Computed values

Task: estimate the r2SCAN + T-matrix and Boltzmann transport result for an As_Si center in β-Si₃N₄ (defects of charge +1 at 1×10²⁰ cm⁻³, no scattering by free electrons or holes, mean over crystal directions) (remark: this method missed its lab check on dopants that give free carriers; the defect's scattering is probably a little low; this method makes the pure crystal's conductivity far too high).
Answer: Δ(1/κ) at room temperature 3.8 m K/kW